Calculations on BaAg2SiSe4 (I-42m) (+1% biaxial strain in the (001) plane) with r2SCAN (remark: without LO-TO splitting) yield a highest optical phonon frequency at Γ of 405 cm⁻¹.

With PET-MAD-S 1.6 (machine-learned potential), we obtain for TaRh (P2/m) (remark: without LO-TO splitting) a highest optical phonon frequency at Γ of 193 cm⁻¹.